Calculated properties

Calculations on YAgSnS3 (C2/m, No. 12) with r2SCAN meta-GGA yield a hole mass (along b) of 0.22 m_e, a hole mass (normal to the ab plane) of 0.49 m_e and a hole mass (along a) of 0.75 m_e.